Q: What does HSE06 hybrid DFT give for a Si dangling bond (backed by three O) with added F near the interface of SiO2 on Si(001) (model 3) (depth in a-SiO$_2$ = 3.6 Å, relative to interface 2) (remark: one site in one model; shallow levels aren't counted; a lower structure may be missing)?
A: The stable charge state throughout the Si band gap is 0.00 e.

Q: What does HISS give for near-interfacial oxygen vacancy in the HfO$_2$/Si(001) system (in amorphous HfO$_2$, 0.3 Å from interface 1 (HfO$_2$ on the top Si(001) surface), site bonded to 1 Hf and 2 Si) (remark: one site in one model; shallow levels aren't counted; the defect moves or rebonds away from this site; a nearby site is lower)?
A: The stable charge state throughout the Si band gap is 0.00 e.

Q: What does r2SCAN meta-GGA give for a Si dangling bond (backed by two N and one O) with B in place of the Si near the interface of Si4O5N2 on Si(001) (depth in a-Si$_4$O$_5$N$_2$ = 1.9 Å, relative to interface 1) (remark: one site in one model; shallow levels aren't counted)?
A: The stable charge state throughout the Si band gap is 0.00 e.

Q: What does r2SCAN meta-GGA give for an O vacancy near the interface of HfO$_2$ on SiO$_2$ on Si(001) (2.1 Å into the amorphous SiO2 from interface 2, the first interface of SiO2 with HfO2, at a site bonded to 2 Si) (remark: one site in one model; shallow levels aren't counted)?
A: The stable charge state throughout the Si band gap is 0.00 e.